First-principles data

* PbCdS2 [Fd-3m]: r²SCAN+rVV10 shear modulus of elasticity 29 GPa, Young's modulus (Y) 76 GPa
* CsTi₆Sb₈ [P6/mmm, #191]: r²SCAN+rVV10 shear modulus of elasticity 24 GPa, Young's modulus (Y) 60 GPa
* TiVCoHg [P4/nmm, #129]: r2SCAN shear modulus of elasticity 38 GPa, Young's modulus (Y) 103 GPa
* Mn₂SiB₂ [Cmmm, #65]: r2SCAN shear modulus of elasticity 128 GPa, Young's modulus (Y) 309 GPa
* Mn₂ScTaO₆ [P1, #1]: r²SCAN+U shear modulus of elasticity 53 GPa, Young's modulus (Y) 142 GPa
* La₂W₂O₉ [P2₁/c, #14]: r2SCAN shear modulus of elasticity 50 GPa, Young's modulus (Y) 133 GPa
* Hf6Pt7Ge3As4 [R3]: PBEsol shear modulus of elasticity 49 GPa, Young's modulus (Y) 132 GPa
* CrZr₃N₆ [Cmc2₁, #36]: r2SCAN shear modulus of elasticity 88 GPa, Young's modulus (Y) 231 GPa
* TlAgCdTe₂ [Pnma, #62]: r²SCAN+rVV10 shear modulus of elasticity 13 GPa, Young's modulus (Y) 35 GPa
* Zr4Si5Se [Cmcm]: r2SCAN shear modulus of elasticity 92 GPa, Young's modulus (Y) 223 GPa
* Rb₄Si₅O₁₂ [P4̄, #81]: r²SCAN+rVV10 shear modulus of elasticity 18 GPa, Young's modulus (Y) 35 GPa
* IrGe₂ [Fm3̄m, #225]: r2SCAN shear modulus of elasticity 25 GPa, Young's modulus (Y) 72 GPa